DFT results

| formula | symmetry | system | method | remark | density of electronic states g(E) within roughly 0.4 eV on either side of the Fermi level [states/eV per atom] |
|---|---|---|---|---|---|
| tetragonal LaPd4P2 | P42/mnm | As substituting for P (AsP), 1 in 8 | GGA-PBEsol | - | 0.621 |
| tetragonal NbV2Ga2 | P4/mbm | neutral Nb-on-vanadium antisite (Nb_V), 30-atom cell | HSE06 | - | 0.391 |
| trigonal Ti3InS6 | P-3m1 | neutral S interstitial (S_i), 30-atom cell | r²SCAN | doubtful: the cells may differ in a second way, such as a distortion that only some of them made, so their differences needn't come from the stated change | 0.349 |
| hexagonal BaPt4In6 | P-6m2 | Pb substituting for In (PbIn) (12-fold site), 1 in 18 | GGA-PBEsol | - | 0.359 |
| orthorhombic NbIr | Pmma | Mg substituting for Nb (MgNb) (site 2 of 2), 1 in 12 | GGA-PBEsol | - | 0.756 |
| fcc Ag | - | substitutional Lu atom (LuAg), 1 in 27 | r²SCAN | - | 0.304 |
| B11 TiAu | P4/nmm | - | r²SCAN+SOC | - | 0.539 |
| RhIn2 | P4/mmm | - | r²SCAN+rVV10 | - | 0.461 |
| orthorhombic LiUFe4P4 | Cmmm | - | r²SCAN+rVV10 | - | 0.662 |
| rhombohedral Hf2TiTe6 | R-3 | neutral Cu interstitial (Cu_i), 36-atom cell | r²SCAN+D3(BJ) | - | 0.401 |
| tetragonal CaRh2GaGe | I4mm | Si substituting for Ga (SiGa), 1 in 5 | GGA-PBEsol | - | 0.391 |
| cubic Nb6PtAl | Pm-3 | Ga substituting for Al (GaAl), 1 in 4 | LDA | - | 1.185 |